First-principles data

According to r2SCAN+U+rVV10, Cr(OH)F2·H2O (space group P21) has a D_calc of 2.88 g/cm3 and a formation energy with respect to competing phases of 19 meV per atom.
At the r²SCAN level, the calcium cobalt gallium silicide Ca2Co2GaSi3 (space group #38) shows a D_calc of 4.34 g/cm3, a cohesive energy of 4.31 eV per atom and a Fermi-level density of states of 0.38 per eV per atom.